{"formula": "IrGaGe", "sg": "F-43m", "xc": "HSE06", "cell volume per atom [Å3/atom]": 17.0}
{"formula": "indium gallium aluminum arsenide In3Ga2Al2As7", "sg": "No. 160", "xc": "LDA", "cell volume per atom [Å3/atom]": 24.7}
{"formula": "MgLa2SiO6", "sg": "I4/m", "case": "+2.4% biaxial strain in the (001) plane", "xc": "PBEsol", "cell volume per atom [Å3/atom]": 11.3}
{"formula": "lutetium carbide Lu3C", "sg": "No. 71", "xc": "LDA", "cell volume per atom [Å3/atom]": 21.2}
{"formula": "Ba2SbAsO6", "sg": "Fm-3m", "xc": "r2SCAN-L", "cell volume per atom [Å3/atom]": 14.1}
{"formula": "gold zirconium sulfide Au4ZrS4", "sg": "No. 121", "xc": "WC", "cell volume per atom [Å3/atom]": 21.9}
{"formula": "AuSbS2", "sg": "No. 6", "xc": "rVV10", "remark": "doubtful: it relaxed to a cell whose proportions differ from the given one's by over 8%", "cell volume per atom [Å3/atom]": 27.1}
{"formula": "Nb2Al3", "sg": "Fdd2", "xc": "r2SCAN", "cell volume per atom [Å3/atom]": 16.3}